Calculated properties

formula, symmetry, system, functional, remark, γ_surf [J/m^2]
Ti3Nb3Sn2, R32, (10-14) surface, r2SCAN meta-GGA, -, 1.82
Mg3ZnO4, Pm-3m, (210) surface, r2SCAN meta-GGA, -, 1.68
Mn3Nb6O11(01-11) surface, "P-3m1, No. 164", -, r2SCAN meta-GGA, may be polar, 1.51
La12Ni6Te(100) surface, "Im-3, No. 204", no spin, r2SCAN meta-GGA, -, 0.83
Fe6GeB2, C2/m, (22-1) surface, r2SCAN meta-GGA, -, 2.01
NaDyTi2O6(130) surface, "Imm2, No. 44", -, r²SCAN+U, perhaps lowered by a distortion, 1.11
TaCo4Be3(001) surface, "P4/mmm, No. 123", no spin, r2SCAN meta-GGA, -, 2.94
Ca8As5Br, I-4, (110) surface, r2SCAN meta-GGA, -, 0.71
RbSrCl3, R-3, (10-17) surface, r²SCAN+rVV10, perhaps lowered by a distortion, 0.23
SrNi2GeAs(105) surface, "I4mm, No. 107", no spin, r2SCAN meta-GGA, -, 0.89
C15 TaV2(100) surface, "Fd-3m, No. 227", -, r2SCAN meta-GGA, -, 3.02
In2Te2Se(100) surface, "Cc, No. 9", -, r²SCAN+rVV10, may be polar, 0.50